Computed values

Within MACE-MPA-0 (machine-learned potential), K2SnO2 (Immm) is found to have a cell volume per atom of 22.0 A^3/atom.
Within DFT (PBEsol), Sn2CuAgNi4 (#166) (+0.75% [0001] uniaxial strain) is found to have a cell volume per atom of 13.5 A^3/atom.